First-principles data

## NiCuPt (Imma), at 4.5 GPa
HSE06 results
density of states within about 0.2 eV of the Fermi level: 0.245 states/eV per atom
spin polarisation near the Fermi level: -25.35 %
largest spin moment on one atom: 0.827 μB

## ZrSnSe2Te2 (P2/m)
LDA results
density of states within about 0.2 eV of the Fermi level: 0.370 states/eV per atom
shear modulus (Hill average): 13.96 GPa
Young's modulus (Hill average): 37.03 GPa
Poisson's ratio (Hill average): 0.327

## La3Pt3InGaSn (Pm), -4.5% biaxial strain in the (100) plane, other dimensions held
PBEsol results
density of states within about 0.2 eV of the Fermi level: 0.535 states/eV per atom
energy relative to the unstrained cell: 78.45 meV/atom
mean in-plane stress, positive in tension: -14.05 GPa

## V5Mn4Cu (P4/mmm)
r²SCAN results
density of states within about 0.2 eV of the Fermi level: 0.508 states/eV per atom

## Y2Hg2In (P4/mbm), -1.5% biaxial strain in the (100) plane
PBEsol results
density of states within about 0.2 eV of the Fermi level: 0.645 states/eV per atom
energy relative to the unstrained cell: 3.661 meV/atom
mean in-plane stress, positive in tension: -1.518 GPa

## LaFeO3 (Imma), +1.6% biaxial strain in the (001) plane, other dimensions held
PBEsol results
density of states within about 0.2 eV of the Fermi level: 0.558 states/eV per atom
spin polarisation near the Fermi level: -60.56 %
largest spin moment on one atom: 2.588 μB
observed: unstrained LaFeO3 (Pnma): ordered moment 4.6 μB (for Fe)

## MoTiSe2Te2 (P3m1), at 1.5 GPa
HSE06 results
density of states within about 0.2 eV of the Fermi level: 0.224 states/eV per atom

## PtCu (Pm-3m)
rSCAN results
density of states within about 0.2 eV of the Fermi level: 1.218 states/eV per atom
mean Fermi velocity: 3.012 10⁵ m/s